First-principles data

With RPBE//r2SCAN+rVV10, we obtain for the reaction 1/2 S2(g) → S(surface) on initially bare Mo(100), after adsorbing 2.5 S per nm² (0.79 nm² cell) (remark: r2SCAN+rVV10 missed its lab check; r2SCAN+rVV10's magnetism here may be an artefact) a mean reaction energy (from zero up to this coverage) of -3.82 eV and a mean reaction energy (from 1.3 per nm² up to this coverage) of -3.98 eV.
Calculations on a C atom (in C5HF6O2; bonded to H and 2 C) of reacted hexafluoroacetylacetone (enol) (split into C5HF6O2 (on Ti) and H (on O)) on bare, unpassivated (101) surface of the anatase polymorph of TiO2 (at a coverage of 0.86/nm²) with PBEsol ΔSCF on r2SCAN+rVV10 geometries (remark: its lab check passed, but had no case like this; other products may be lower) yield a core-level C 1s binding energy (from the vacuum level of the adsorbate-free surface, calibrated to one measured line) of 290.27 eV.
Calculations on a C atom (bonded to 3 H and S) of intact adsorbed MeSH on clean NiSi(010) slab (Miller indices referred to the Pnma cell with b shortest) (at a coverage of 0.89/nm²) with r2SCAN ΔSCF on r2SCAN+rVV10 geometries (remark: not checked against measurements; the thin slab distorts; the surface is metastable, as it has a lower form; at best metastable, as a reacted form is lower) yield a core-level C 1s binding-energy shift (relative to C bonded to 3 H and S in gaseous MeSH, after adding the adsorbate-free surface's work function) of -1.42 eV, an initial-state part of the C 1s shift (relative to C bonded to 3 H and S in gaseous MeSH, after adding the adsorbate-free surface's work function) of 1.00 eV and a final-state (screening) part of the C 1s shift (relative to C bonded to 3 H and S in gaseous MeSH, after adding the adsorbate-free surface's work function) of -2.42 eV.
With r2SCAN meta-GGA, we obtain for C on O's site next to Mg on Ga's site in β-Ga2O3 (space group C2/m) (charge +2, at a 6-fold site of Ga and a 3-fold site of O, C1 symmetry, local vibrational mode: the highest of 2, mainly a stretch of O-C) (remark: its lab check passed, but had no case like this) an isotope shift of the harmonic wavenumber (¹³C in place of ¹²C at the defect's C) of -28.1 cm-1 and an isotope shift of the harmonic wavenumber (¹⁸O in place of ¹⁶O at an O 1.38 Å from the defect's C) of -16.1 cm-1.
With transition-state theory on rev-vdW-DF2//r2SCAN+rVV10, we obtain for tricarbonyl(cycloheptatriene)molybdenum adsorbed on a full inhibitor layer of butylphosphonic acid (bound by BuPO3H2 + OH* → PC4H10O3* + H2O; 5.4 per nm²), less one molecule per cell, on amorphous Al2O3 surface with an OH density of 7.2 nm⁻² (1.11 nm² surface unit cell, gas-phase pressure of 10 Pa) (remark: not checked against measurements; one patch of a glass that a learned potential made; the reference layer relaxed to a lower form; the slab has a lower form; with estimated vibrations) a log10 of the equilibrium fractional coverage by the intact molecule, ignoring reactions (250 °C) of -8.3.
Calculations on the elementary step CH3N(C)CH* + * → CH3NC* + CH* on Ni(111) with harmonic transition-state theory on rev-vdW-DF2 (remark: this method missed its lab check on barriers) yield a log10 of the forward rate constant in s⁻¹ (200 °C) of 9.0, a log10 of the forward rate constant in s⁻¹ (300 °C) of 9.7, a log10 of the forward rate constant in s⁻¹ (400 °C) of 10.2 and a log10 of the backward rate constant in s⁻¹ (300 °C, per site at unit coverages) of 0.9.
Calculations on wurtzite GaN with 8.33% B on the cation sublattice (fully relaxed, one Ga44B4N48 SQS, uniform switching through the layered hexagonal (P6_3/mmc) structure) with r2SCAN meta-GGA (remark: not checked against measurements) yield a switching barrier of 433.1 meV per formula unit and an energy of the reversed state relative to the start, with the dopants left in place of -0.1 meV per formula unit.
Calculations on Mg on Si's site next to P on Si's site in alpha-quartz SiO2 (space group P3221) (charge 0, spin 1/2, about C1 symmetry, nucleus: O with 1 Si at 1.58 Å and 1 Mg at 1.86 Å, 2.81 Å from the atom with the most spin) with DD-PBE0 on HSE06 geometries (remark: HSE06, which gave the structure, may spread the hole too far) yield an isotropic ¹⁷O hyperfine coupling a of -13.2 MHz, an axial ¹⁷O hyperfine coupling b (A∥ = a + 2b) of -7.66 MHz, a quadrupole coupling eQVzz/h of ¹⁷O of 1.65 MHz and a net spin on the atom (in its Voronoi cell) of 0.042 electrons.